Simulation summary

With r²SCAN, we obtain for Mg2Ga2Al4O11 (C2/m) a density of 4.38 g/cm³, an energy above competing phases of 134 meV/atom and a cohesive energy of 5.71 eV/atom.
Calculations on LiAl5O2N4 (P2/m) with r²SCAN yield a density of 2.97 g/cm³ and a cohesive energy of 5.72 eV/atom.
Calculations on HfTiO4 (P2/c) with r²SCAN yield a density of 7.26 g/cm³, an energy above competing phases of 19 meV/atom and a cohesive energy of 7.28 eV/atom. Experimentally, HfTiO4 (Pbcn) has a density of 7.21 g/cm³.
Calculations on La2SiO5 (P2_1/c) with r²SCAN yield a density of 5.46 g/cm³, an energy above competing phases of -35 meV/atom and a cohesive energy of 6.95 eV/atom.
With r²SCAN+rVV10, we obtain for NaHf8Cu4Si8As4Te2Se2Cl (I4/mmm) a density of 8.24 g/cm³, an energy above competing phases of 19 meV/atom, a cohesive energy of 5.30 eV/atom and a states at Fermi level of 0.15 per eV per atom.
Calculations on LiMg2AlO4 (Cmmm) with r²SCAN yield a density of 3.50 g/cm³, an energy above competing phases of 11 meV/atom and a cohesive energy of 5.45 eV/atom.
Calculations on Hf3Hg2C2 (R-3m) with SCAN yield a density of 13.98 g/cm³ and a states at Fermi level of 0.31 per eV per atom.
With r²SCAN, we obtain for TaV2Au2C2 (P6_3/mmc) a density of 12.77 g/cm³, a cohesive energy of 6.05 eV/atom and a states at Fermi level of 0.492 per eV per atom.
With r²SCAN+rVV10, we obtain for LiRh4InGa4 (P4/m) a density of 9.30 g/cm³, an energy above competing phases of 25 meV/atom, a cohesive energy of 4.61 eV/atom and a states at Fermi level of 0.31 per eV per atom.
Calculations on Ba7Mg2Nb6O24 (R-3m) with HSE06 yield a density of 6.03 g/cm³ and an energy above competing phases of 38 meV/atom.
Calculations on BeZn15 (P-6m2) with r²SCAN+rVV10 yield a density of 7.53 g/cm³, an energy above competing phases of 34 meV/atom, a cohesive energy of 1.79 eV/atom and a states at Fermi level of 0.17 per eV per atom.
With r²SCAN, we obtain for MnCo4Ge6 (I-42m) a density of 7.61 g/cm³, an energy above competing phases of 66 meV/atom, a cohesive energy of 4.20 eV/atom and a states at Fermi level of 0.28 per eV per atom.
Calculations on Cu2Se3 (C2) with r²SCAN+rVV10 yield a density of 6.27 g/cm³, an energy above competing phases of 97 meV/atom and a cohesive energy of 3.33 eV/atom.
With r²SCAN+rVV10, we obtain for hexagonal Dy(OH)3 a density of 6.01 g/cm³ and an energy above competing phases of -27 meV/atom. In experiments on it, the density is 5.86 g/cm³.
Calculations on MgRhIr2O8 (Immm) with r²SCAN yield a density of 8.39 g/cm³, an energy above competing phases of -6 meV/atom, a cohesive energy of 4.93 eV/atom and a states at Fermi level of 0.43 per eV per atom.
With r²SCAN+rVV10, we obtain for LaInSb (P4/nmm) a density of 6.42 g/cm³, an energy above competing phases of 90 meV/atom, a cohesive energy of 4.15 eV/atom and a states at Fermi level of 0.28 per eV per atom.